compound  space group  case  functional  remark  result
orthorhombic KLaTi<sub>2</sub>O<sub>6</sub>  Imm2  neutral K on the La site (KLa), cell size N<sub>atoms</sub> = 40  AM05  doubtful  total spin moment per cell 0.229 μB; largest local spin magnetic moment μ<sub>spin</sub> 0.015 μB
C15 ZrCo<sub>2</sub>  -  -  SCAN  -  near-Fermi-level density of states (DOS, window half-width ≈ 0.4 eV) 1.198 states/eV per atom
MgScZn3  Cmcm  (001) surface, 6.5 Å film  r2SCAN+rVV10  doubtful  near-Fermi-level density of states (DOS, window half-width ≈ 0.2 eV) 0.672 states/eV per atom
tetragonal Ti<sub>4</sub>NbGe<sub>3</sub>  I4/mcm  (100) slab, d<sub>slab</sub> = 10.0 Å  r2SCAN  -  near-Fermi-level density of states (DOS, window half-width ≈ 0.2 eV) 0.921 states/eV per atom